Calculated properties

[PBEsol] InAlAsSb [R3m]: mean atomic volume = 28.5 A^3/atom
[r2SCAN+rVV10] LiLaVO4 [P4/nmm], nonmagnetic calculation: mean atomic volume = 11.4 A^3/atom